Calculated properties

We ran a mean-field microkinetic model on r²SCAN+rVV10//rev-vdW-DF2 (worse than guessing on published processes) on an AB-type thermal ALD process for Ru on Ru(10$\bar{1}$1) (A = Ru(DMPD)2, B = O$_3$) (doses: 10 Pa for 2 s then 100 Pa for 10 s, with 5 s purges, dmpd: 2,4-dimethylpentadienyl) (remark: this model missed its lab check; the model has no sink for the precursor's carbon, so any that stays limits growth; saturation is unsure, as dense layers rebuild the surface; no growth of Ru, with solid RuO2 favoured; that may be false, as this functional puts deposition too far uphill) and found that its net Ru gain per ALD cycle at a substrate temperature of 100 °C is 0.00 atoms/nm².

We ran a mean-field microkinetic model on rev-vdW-DF2 (worse than guessing on published processes) on thermal ALD of RuAl on Al-terminated RuAl(100) from RuCp2, then AlCl3, then H2 (doses: 10 Pa for 2 s then 100 Pa for 10 s then 100 Pa for 10 s, with 5 s purges) (remark: this model missed its lab check; the model has no sink for the precursor's carbon, so any that stays limits growth; no growth of RuAl; that may be false, as this functional puts deposition too far uphill) and found that its net Ru gain per ALD cycle at a substrate temperature of 200 °C is 0.00 atoms/nm².